Simulation summary

[DFT (r2SCAN)] Ca2LaNbO6 in Pc: Pugh's ratio B/G = 2.11, longitudinal sound velocity v_L = 6.74 km/s, transverse wave speed c_T = 3.63 km/s, v_m = 4.05 km/s, Debye temperature T_D = 505 K, κ_ph,min = 1.4 W m⁻¹ K⁻¹